First-principles data

We ran RPBE//r²SCAN+rVV10 on a neutral Se atom on Ge's site in bare Ge(001)-2×1 surface (1.28 nm² cell) (remark: r2SCAN+rVV10 missed its lab check; may include the trapping of the dopant's carrier) and found that its segregation energy from the ninth atomic layer to the top atomic layer (negative if favourable) is -2.60 eV, its segregation energy from the ninth atomic layer to the second atomic layer (negative if favourable) is -1.13 eV, its segregation energy from the ninth atomic layer to the third atomic layer (between the dimer rows) (negative if favourable) is -0.43 eV, its segregation energy from the ninth atomic layer to the third atomic layer (under a dimer row) (negative if favourable) is -1.00 eV, its segregation energy from the ninth atomic layer to the fourth atomic layer (between the dimer rows) (negative if favourable) is -0.38 eV and its segregation energy from the ninth atomic layer to the sixth atomic layer (negative if favourable) is -0.17 eV.
We ran r2SCAN on an In atom (with a share of the trapped electrons; neighbours O at 2.10, 2.16, 2.24 and 2.61 Å; H at 2.42 Å; nearest metal Zn at 2.63 Å; 1.6 Å from the defect) at an O vacancy with one H 2.0 Å away (charge -1; as H on metal; the missing O was bonded to 1 In and 3 Zn; the metals nearest to the vacant site are In at 1.6 Å, Zn at 1.9 Å, Zn at 2.1 Å, Zn at 2.6 Å and Zn at 3.3 Å) in amorphous In-Zn mixed oxide with a molar In-to-Zn ratio of 1:1 (remark: a learned potential made the glass; it may ionize in a larger cell; metals trap two of the electrons, and in HSE06 such forms are almost never as stable as charge +1) and found that its gain of s electrons in the atom's sphere (relative to the same atom without the defect) is 0.12.
When Ga-doped tetragonal (P42/nmc) Hf<sub>0.25</sub>Zr<sub>0.75</sub>O<sub>2</sub> with Ga on 6.25% of cation sites and compensating vacancies on 1.56% of O sites (stress-free, one quasi-random Zr23Hf7Ga2O63 cell) is calculated with PBEsol (remark: not checked against measurements), the mean optical permittivity is 5.41.
We ran PBEsol on HSE06 geometries on a Ge–Cl defect pair (GeAl–ClO) in α-Al<sub>2</sub>O<sub>3</sub> (charge +1, spin 1/2, about C1 symmetry) (remark: this charge is never the stable one) and found that its net spin on all the Al atoms is 0.03 electrons, its net spin on all the Cl atoms is 0.07 electrons, its net spin on all the Ge atoms is 0.36 electrons and its net spin on all the O atoms is 0.54 electrons.
When a Zr–Hf defect pair (ZrAl–HfAl) in wurtzite AlN in P6<sub>3</sub>mc, no. 186 (charge 0, spin 1, about Cs symmetry, nucleus: N with 2 Al at 1.82 Å, 1 Hf at 2.10 Å and 1 Zr at 2.11 Å, 2.11 Å from the atom with the most spin) is calculated with r²SCAN on HSE06 geometries (remark: the ground state is unsure; in a test radical the isotropic part was over 25% off the all-electron value), the isotropic ¹⁴N hyperfine coupling a is 0.37 MHz and the axial ¹⁴N hyperfine coupling b (A∥ = a + 2b) is -1.16 MHz.
When a single Al adatom on Rh(111) is calculated with transition-state theory on RPBE with PBEsol's prefactor (remark: the same calculation in r2SCAN+rVV10 missed its lab check on barriers), the rate per path of hopping in the easiest direction (25 °C) is 2.8e+09 s⁻¹, the rate per path of hopping in the easiest direction (100 °C) is 1.2e+10 s⁻¹, the rate per path of hopping in the easiest direction (250 °C) is 6.4e+10 s⁻¹ and the rate per path of hopping in the easiest direction (400 °C) is 1.6e+11 s⁻¹.
We ran transition-state theory on RPBE with r²SCAN+rVV10's prefactor on a single Mn adatom on Au(111) under 3% of biaxial tension (remark: not checked against measurements; only a scale, as the barrier is under 3 kT) and found that its rate per path of hopping in the easiest direction (25 °C) is 2.4e+11 s⁻¹, its rate per path of hopping in the easiest direction (100 °C) is 3.9e+11 s⁻¹, its rate per path of hopping in the easiest direction (250 °C) is 7.1e+11 s⁻¹ and its rate per path of hopping in the easiest direction (400 °C) is 9.8e+11 s⁻¹.
We ran HSE06 on r²SCAN geometries on a Zn atom (bonded to 4 O; 2.70 Å from the defect) at interstitial H (charge -1; as a hydroxyl; nearest metals Ga at 2.5 Å, Zn at 2.6 Å, Zn at 2.7 Å, Ga at 2.7 Å and Ga at 3.6 Å) in amorphous Ga-Zn oxide (Ga:Zn = 1:1) (remark: such values missed their lab check; a learned potential made the glass; metals trap two of the electrons; includes a lasting rearrangement of the glass) and found that its quadrupole coupling C_Q of ⁶⁷Zn is -18.4 MHz.
We ran HSE06 on Au on Zr's site in monoclinic ZrO2 in P21/c (charge 0, spin 1/2, about C1 symmetry, nucleus: Zr with 7 O at 2.08 to 2.18 Å, 2.08 Å from the atom with the most spin) (remark: this charge is never the stable one) and found that its quadrupole coupling eQVzz/h of ⁹¹Zr is -41.5 MHz, its field-gradient asymmetry η is 0.07, its net spin on the atom (in its Voronoi cell) is -0.018 electrons, its net s spin on the atom (in its PAW sphere) is -0.003 electrons, its net p spin on the atom (in its PAW sphere) is -0.001 electrons and its net d spin on the atom (in its PAW sphere) is -0.014 electrons.
We ran ωB97M-V/SMD//B3LYP-D4 with 12 explicit outer waters on the [Mn(C<sub>3</sub>H<sub>4</sub>N<sub>2</sub>)<sub>2</sub>(H<sub>2</sub>O)<sub>4</sub>]²⁺ complex in water (octahedral, sextet, ligand bound by 2 ring N, protonated at ring N ×2; ligand, in any protonation state: pyrazole) and found that its total intrinsic atomic orbital charge on the outer waters is 0.44 e.
When the reaction Mo(C6H6)2* → Mo(cyclo[CCHCHCHCHCH])(C6H6)* + H* on Si-terminated tetragonal MoSi2(112) is calculated with harmonic transition-state theory on optB88-vdW//rev-vdW-DF2 (remark: the same calculation in rev-vdW-DF2 missed its lab check on barriers; the barrier may be too low, as DFT didn't follow the whole path; the barrier may be far too high, as the top wasn't joined to the reactant; no saddle, as the path falls straight to the products), the log10 of the forward rate constant in s⁻¹ (200 °C) is 7.2, the log10 of the forward rate constant in s⁻¹ (300 °C) is 8.2, the log10 of the forward rate constant in s⁻¹ (400 °C) is 8.8, the log10 of the backward rate constant in s⁻¹ (300 °C, per site at unit coverages) is -11.8 and the log10 of the reaction probability per collision from the gas (300 °C) is -0.1.
When a N–N defect pair (NO–NO) in ZrHfO<sub>4</sub> in Pc, no. 7 (polar orthorhombic phase, Hf and Zr in alternate (001) planes, charge +1, spin 1/2, on the O site with 1 Hf and 2 Zr at a mean 2.11 Å and the O site with 1 Hf and 2 Zr at a mean 2.11 Å, about C1 symmetry, nucleus: O with 2 Zr at 2.11 to 2.34 Å and 2 Hf at 2.14 to 2.16 Å, 2.53 Å from the atom with the most spin) is calculated with r²SCAN on HSE06 geometries (remark: in a test radical the isotropic part was over 25% off the all-electron value), the isotropic ¹⁷O hyperfine coupling a is -5.22 MHz and the axial ¹⁷O hyperfine coupling b (A∥ = a + 2b) is -1.76 MHz.
We ran LAK on r²SCAN+rVV10 geometries on S-site-doped 2H-MoS<sub>2</sub> (P63/mmc) with an atomic ratio F/(S + F) of 1% (3.7×10²⁰ cm⁻³) (bulk layered crystal, periodic array of neutral dopants, at the undoped r2SCAN+rVV10 lattice, site symmetry m, no spin-orbit coupling) (remark: not checked against measurements; another form is close in energy, and other methods may prefer it) and found that its shift of the valence band edge on doping (aligned at the host's cores) is -0.006 eV, its spectral weight kept by the valence band edge is 98 %, its share of the valence band edge on F is 0.1 %, its spin splitting of the valence band edge (minority minus majority) is 0.010 eV, its shift of the conduction band edge on doping (aligned at the host's cores) is -0.010 eV and its spectral weight kept by the conduction band edge is 88 %.
We ran LC-ωPBE on a Ge dangling bond (backed by three Ge) near the interface of GeO2 on Ge(001) (0.9 Å into the Ge from interface 1, total charge 0, reaction: Ge• + H2O → Ge-OH + H) (remark: one path at one site in one model; the bonds that change differ from those named; the released atom ends up bonded, not free; an end point may not be fully relaxed; may include a change elsewhere in the stack; more than one step, with one saddle converged; the path dips below its end; not checked against measurements) and found that its reverse barrier is 0.64 eV.
We ran transition-state theory on r²SCAN+rVV10 on the etch step COF2(g) → COF (on 1 S) + F (on 1 Zn) (COF2 breaking its C-F bond) on clean zincblende ZnS(110) (1.22 nm² cell) (remark: not checked against measurements; a lower path may exist) and found that its log10 of the rate of crossing the barrier in s⁻¹ (from the gas at 1 Torr, per free site, 25 °C) is -5.9, its log10 of the rate of crossing the barrier in s⁻¹ (from the gas at 1 Torr, per free site, 250 °C) is -3.0, its log10 of the rate of crossing the barrier in s⁻¹ (from the gas at 1 Torr, per free site, 600 °C) is -1.2, its log10 of the rate constant of crossing the barrier in s⁻¹ (from the adsorbed state, 25 °C) is -3.6, its log10 of the rate constant of crossing the barrier in s⁻¹ (from the adsorbed state, 250 °C) is 3.0 and its log10 of the rate constant of crossing the barrier in s⁻¹ (from the adsorbed state, 600 °C) is 6.6.
When gaseous SnH2(NH3) (name: amminedihydridotin) is calculated with G0W0@ωB97X-D3(BJ)//ωB97X-D3(BJ) (remark: not checked against measurements), the binding energy of occupied level 2 (counted from the highest, with levels of like energy grouped) is 10.0 eV, the binding energy of occupied level 3 (counted from the highest, with levels of like energy grouped) is 12.3 eV, the binding energy of occupied level 4 (counted from the highest, with levels of like energy grouped) is 15.6 eV, the binding energy of occupied level 5 (counted from the highest, with levels of like energy grouped) is 18.4 eV and the binding energy of occupied level 6 (counted from the highest, with levels of like energy grouped) is 29.4 eV.